## rock-salt LaSe [Fm-3m]
GGA-PBEsol results
lattice parameter a: 6.023 Å
ρ: 6.625 g/cm³
avg. NN distance r_NN: 3.011 Å
experimental value: a = 6.06 Å (rock-salt)

## ordered Mg0.2Zn0.8O [R3m, No. 160]
GGA-PBEsol results
lattice parameter a: 3.228 Å
unit-cell edge length c: 39.39 Å
ρ: 5.127 g/cm³
avg. NN distance r_NN: 1.972 Å

## ordered WS1.75Se0.25 [P3m1, No. 156], under biaxial strain of +1% in the (0001) plane
PBE+D3(BJ) results
lattice parameter a: 3.201 Å
unit-cell edge length c: 24.35 Å
ρ: 7.986 g/cm³
avg. NN distance r_NN: 2.425 Å
minimum first-shell coordination distance d_min of W: 2.409 Å
maximum distance from W to its first-shell neighbors: 2.529 Å

## NbW2MoSe8 [Imm2], at 4.5 GPa
PBE+D3(BJ) results
lattice parameter a: 3.268 Å
b-axis length: 24.28 Å
unit-cell edge length c: 5.664 Å
ρ: 8.779 g/cm³
avg. NN distance r_NN: 2.524 Å
minimum first-shell coordination distance d_min of Nb: 2.545 Å

## In2CuBi [Fm-3m, No. 225], external pressure of 8 GPa
GGA-PBEsol results
lattice parameter a: 6.980 Å
ρ: 9.810 g/cm³
avg. NN distance r_NN: 3.022 Å
mean In-site bond distance (CN = 8): 3.022 Å

## SnGe5Te6 [Pm, No. 6]
GGA-PBEsol results
lattice parameter a: 4.286 Å
b-axis length: 12.64 Å
unit-cell edge length c: 6.018 Å
ρ: 6.358 g/cm³
avg. NN distance r_NN: 2.839 Å
interaxial angle β in the conventional cell: 91.44 degrees

## AgCuF4 [P21/c]
PBE+D3(BJ) results
lattice parameter a: 5.078 Å
b-axis length: 5.454 Å
unit-cell edge length c: 5.730 Å
ρ: 5.202 g/cm³
avg. NN distance r_NN: 1.915 Å
interaxial angle β in the conventional cell: 95.41 degrees

## Sn3Si4Ge7 [R3m, No. 160], under biaxial strain of +1.6% in the (0001) plane
GGA-PBE results
lattice parameter a: 4.211 Å
unit-cell edge length c: 70.78 Å
ρ: 4.478 g/cm³
avg. NN distance r_NN: 2.507 Å
minimum first-shell coordination distance d_min of Si: 2.419 Å
maximum distance from Si to its first-shell neighbors: 2.536 Å